DFT results

Si(100) (2×1) surface with two H per dimer, one on each dimer atom, reaction Si-H* + Sn(NMe2)4 → Si-Sn(NMe2)3* + HNMe2 (ligand exchange on a hydrogen-ended surface), 1.18 nm² cell
functional: HSE06-D3(BJ)//r2SCAN+rVV10
remark: not checked against measurements
adsorption energy before reaction, E(adsorbed) − E(separated): -0.80 eV
E_rxn (separated products vs. separated reactants): -1.15 eV
ΔE_rxn from the separated reactants to the separated products, at the most favourable site found: -1.42 eV
reaction energy to the adsorbed product state, referenced to the separated reactants, before desorption: -1.52 eV
E_des (product): 0.37 eV